TmNiGa(101) slab in Pnma, No. 62, TmNi termination above Tm by r2SCAN => work function φ 3.19 eV
CaGeSiO5 in C2/c, No. 15, Sb substitutional on Ge by r2SCAN with HSE06 band edges => emission linewidth at 300 K for hole capture by the -1 charge state 0.81 eV
zinc-blende gallium antimonide, complex of a Si substitutional on Sb and a Si substitutional on Sb by HSE06 (remark: shallow levels aren't counted) => sole stable charge state q -2 e
Mg2CdSeS2 in Cmc21, Al on Mg's site, in the growth that favours it most by r2SCAN+rVV10 with HSE06 band edges => formation energy in the +1 charge state with the Fermi level at the valence band maximum -2.32 eV, formation energy in the 0 charge state with the Fermi level at the valence band maximum 1.05 eV, formation energy in the -1 charge state with the Fermi level at the valence band maximum 4.66 eV
MnNb3S6(10-11) slab in P6_322, No. 182, S termination above S, Nb, S and Mn by r2SCAN => work function φ 4.84 eV
strontium trisulfide(101) slab in P-42_1m, No. 113, S termination above Sr, from the bulk band edges by HSE06 => electron affinity χ 2.80 eV
Cu2In2SeS3(001) slab in C2, No. 5, Cu termination above S, from the bulk band edges by r2SCAN => VBM depth below vacuum 5.22 eV
alpha-alumina in R-3c, No. 167, complex of a Ge substitutional on Al and a Zn substitutional on Al by HSE06 => metastable charge-state transition level (-1/0) referenced to the VBM 6.54 eV, metastable charge-state transition level (-1/0) under the CBM 1.57 eV, metastable charge-state transition level (-2/-1) referenced to the VBM 5.72 eV, metastable charge-state transition level (-2/-1) under the CBM 2.39 eV, metastable charge-state transition level (-3/-2) referenced to the VBM 8.08 eV, metastable charge-state transition level (-3/-2) under the CBM 0.03 eV
YAG (Y3Al5O12) in Ia-3d, Mg on Al's site, site 16a at 0 0 0, in the growth that favours it most by r2SCAN with HSE06 band edges => formation energy in the +1 charge state with the Fermi level at the valence band maximum 1.66 eV, formation energy in the 0 charge state with the Fermi level at the valence band maximum 1.88 eV, formation energy in the -1 charge state with the Fermi level at the valence band maximum 3.05 eV
C11H13ClN2O2 in P2_1, No. 4, S substitutional on O, site 2a at 0.41 0.21 0.93, in equilibrium with the phases into which the crystal would decompose by r2SCAN+rVV10 with HSE06 band edges (remark: further charges may be stable) => formation energy in the 0 charge state with the Fermi level at the valence band maximum 0.82 eV
cubic niobium carbide(110) slab, half a plane of NbC termination above NbC by r2SCAN => surface formation energy 2.34 J m⁻²; vs measured: NbC (Fm-3m): mean surface energy = 2.35 J/m²
ScMnAl in Imma, No. 74, Al_Mn–Mn_Al double antisite, charge: 0 by r2SCAN => formation energy of a close antisite pair 0.02 eV